Calculated properties

Calculations on the (100) surface of RuIr5 [Cmmm] (5.7 Å film) with PBEsol yield a work function of 5.38 eV.
Calculations on the (010) monoclinic trisilver tetroxide surface [P21/c] (film 13.8 angstroms in thickness) with vdW-DF-C09 yield a work function of 6.24 eV.
Calculations on a (110) film of HfZr2Ag (about 9 Å thick) with HISS yield a work function of 3.97 eV.
Calculations on the (100) tetragonal CaPt2Ga2 surface [P4/nmm] (film 6.1 angstroms in thickness) with r²SCAN+rVV10 yield a work function of 3.96 eV.
With HSE06+D3(BJ), we obtain for a two-dimensional structure of trigonal Nb2CSTe [P3m1] (number of layers: 1) (remark: doubtful) a work function of 5.74 eV.
Calculations on the (10-11) surface of HfV6Sn6 [P6/mmm] (4.1 Å film) with HSE06 yield a work function of 4.54 eV.
With r2SCAN, we obtain for the (10-10) trigonal Hf4In2BN surface [P-3m1] (film 5.8 angstroms in thickness) a work function of 4.18 eV.
Calculations on the (11-20) rhombohedral BaPdAgZn surface [R3m] (film 9.0 angstroms in thickness) with PBEsol yield a work function of 3.29 eV.